DFT results

Task: estimate the DFT (PBEsol) result for O_{N} (next to 4 Hf and 2 Zr) in tetragonal ordered Hf0.5Zr0.25Ti0.25N (#123) (1-in-16 replacement).
Answer: density of states within about 0.4 eV of the Fermi level 0.375 states/eV per atom

Task: estimate the optB88-vdW result for Ti_{Hf}^{×} in monoclinic ordered Hf0.5Ti0.5MoN (#6) (supercell of 24 atoms).
Answer: density of states within about 0.4 eV of the Fermi level 0.499 states/eV per atom

Task: estimate the rMS-RPBEl result for Ta_{Zr} in cubic MgZrAuAg (#216) (1-in-8 replacement).
Answer: density of states within about 0.4 eV of the Fermi level 0.441 states/eV per atom

Q: What does MS1 give for Rh_{Ni}^{×} in tetragonal Rh2NiGa3 (#123) (supercell of 24 atoms)?
A: The density of states within about 0.4 eV of the Fermi level is 0.414 states/eV per atom.